Computed values

PET-OMat-S (machine-learned potential) gives the (100) surface of Ge3Nb4W (space group #140) (slab thickness = 10.0 Å) a surface energy per unit area of 2.22 J/m^2. HSE06 gives the (11-20) surface of LuNaPo2 (space group #166) (slab thickness = 6.6 Å) a calculated band-gap energy of 1.24 eV. r²SCAN gives the (110) surface of CaIr2Zr (space group #123) (slab thickness = 9.1 Å) (remark: doubtful) a density of states within about 0.2 eV of the Fermi energy of 0.773 states/eV per atom. r²SCAN+SOC predicts that the (100) surface of LaGa2Al4 (space group Cmmm) (6.3 Å film) has a vacuum work function of 3.98 eV. PBEsol predicts that AgBSe2 (space group #122) has a heat of formation of -0.06 eV per atom. PBEsol+DMFT gives a two-dimensional (2D) nanosheet of CuFeO (space group #129) (2-layer stack) (remark: not the ground state) a largest local d moment surviving at long times in the paramagnet of 3.758 μ_B and a largest instantaneous d-electron local moment of 3.804 μ_B. PBEsol predicts that GaRuSr2 (space group #160) has a heat of formation of -0.16 eV per atom. r²SCAN-L predicts that Fe2TaTi5 (space group #115) (remark: doubtful: it includes the strain energy of another functional's geometry) has a heat of formation of 0.02 eV per atom.